First-principles data

crystal; symmetry; system; functional; calculated bandgap [eV]; experiment
orthorhombic magnesium silicon nitride; Pna21, No. 33; (100) plane strained biaxially by +2.25%; HISS; 6.19; unstrained MgSiN2 (Pna21): band gap = 5.6 eV (X-ray emission and absorption)
strontium monoxide; P63/mmc, No. 194; initially wurtzite; r²SCAN0; 4.93; SrO (Fm-3m): band gap = 5.77 eV
CoAlSi; P21/m, No. 11; at p = 3 GPa; DFT-HSE06; 0.00; -
KYSe2; P-3m1, No. 164; -; DFT-HSE06; 2.91; -
GeSi7; I-42m, No. 121; (001) plane strained biaxially by +1%; HSE03; 0.82; -
Sr2CdI6; P-31m, No. 162; -; HSE06+D3; 3.52; -
Ta8Si3Ge; P422, No. 89; -; DFT-PBEsol; 0.00; -
Ga3Al2P5; Imm2, No. 44; -; DD-RSH-CAM; 2.30; -